DFT results

According to PBE+D3, hexagonal ordered In0.5Ga0.5S (space group P-6m2) has a wavenumber of the lowest-lying optical phonon at the Brillouin zone centre (negative if imaginary) of 43.13 cm-1. At the PET-OMAD-S (machine-learned potential) level, wurtzite AlN shows a wavenumber of the lowest-lying optical phonon at the Brillouin zone centre (negative if imaginary) of 224.5 cm-1.